DFT results

r2SCAN+rVV10 predicts that a C atom (in C2H5; bonded to 2 H and C, and to Si of the surface) of reacted ZnEt2 (split into C2H5Zn (on N and Si) and C2H5 (on Si)) on bare β-Si3N4(0001) (coverage 0.67 per nm²) (remark: the surface is metastable, as it has a lower form; other products may be lower) has a shortest C–H bond length of 1.09 Å, a largest bond length d(C–H) of 1.10 Å, a C–C bond length of 1.53 Å, a bond length between adsorbate C and surface Si of 1.86 Å and a perpendicular height above the outermost heavy atom of the adsorbate-free substrate of 1.5 Å.